Simulation summary

orthorhombic FeCoS2 in Imm2, no. 44 by DFT (r2SCAN) => electronic density of states near the Fermi level (within about 0.2 eV) 0.602 states/eV per atom
LaIr2 in Fd-3m by DFT-PBE (remark: doubtful) => electronic density of states near the Fermi level (within about 0.2 eV) 0.502 states/eV per atom